Calculated properties

Compound & Space group & System & Theory & Remark & Result \\
\hline
ordered In$_{0.75}$Ga$_{0.25}$Te$_{0.5}$Se$_{0.5}$ & Cm & atomically thin sheet, 1-layer & PBE0@PBE & doubtful & conduction band minimum below the vacuum level 3.8 eV \\
(010) Ga$_{2}$AlSbAs$_{2}$ surface & Imm2 & thickness t = 8.3 Å & PBE+D3(BJ) & - & ionization potential 4.8 eV \\
HfTi3O8 & Immm & neutral Ti vacancy (site 1 of 2), 36-atom cell & rSCAN & - & cell spin magnetic moment 3.916 Bohr magnetons; largest on-site spin moment 0.514 Bohr magnetons \\
ordered Mg$_{0.25}$Cd$_{0.25}$Hg$_{0.5}$Br$_{2}$ & - & atomically thin sheet & HSE06@PBE & - & ionization potential 7.8 eV \\
Y$_{2}$Sc$_{3}$N$_{5}$ & C2/m & neutral vacancy on the N sublattice (next to 2 Sc and 4 Y), 30-atom supercell, referenced to the pure elements & r²SCAN & - & defect formation energy 3.9 eV \\
Li$_{3}$In & Fm-3m & - & r²SCAN & - & density of states within about 0.4 eV of the Fermi energy 0.375 states/eV per atom \\
Sn$_{3}$CSi$_{8}$ & C222 & - & GGA-PBEsol & - & mass density 3.946 g/cm^3; mean nearest-neighbor separation 2.247 Å; a 5.513 Å; b-axis length 16.32 Å; c-axis length 5.545 Å; average distance d$_{avg}$ from Sn to the 4 nearest atoms 2.571 Å \\
MgMn$_{6}$Sn$_{5}$Ge & P6mm & - & LDA & - & total magnetic moment per atom 1.1 μ_B/atom \\